Calculated properties

crystal & space group & system & method & remark & ¹³C hyperfine tensor eigenvalue with the smallest absolute value [MHz] & ¹³C hyperfine principal value A2 (intermediate in magnitude) [MHz] & ¹³C hyperfine tensor eigenvalue with the largest absolute value [MHz] & core polarisation term of the ¹³C isotropic HFCC [MHz] \\
\hline
4H-SiC & No. 186 & Hᵢ center, 4H polytype, charge 0, spin 1/2, about C3v symmetry, nucleus: C with 4 Si at 1.88 to 1.91 Å and 1 H at 2.09 Å, 2.09 Å from the atom with the most spin, mean of 3 alike & HSE06 & this charge is never the stable one & 16.9 & 16.9 & 29.7 & -3.46 \\